DFT results

- third stable intermediate on the aqueous HF2⁻ pathway for Ta-O bond breaking in TaO(OH)2-OTaO(OH)2 as a cluster model of Ta2O5, 6 further explicit waters, etchant at 1 mol/L, a path on which the metal first binds the new group; at this point: with the bond whole and a new group other than water on the metal: B3LYP-D4/C-PCM length of the Ta–O bond to the leaving group 2.139 Å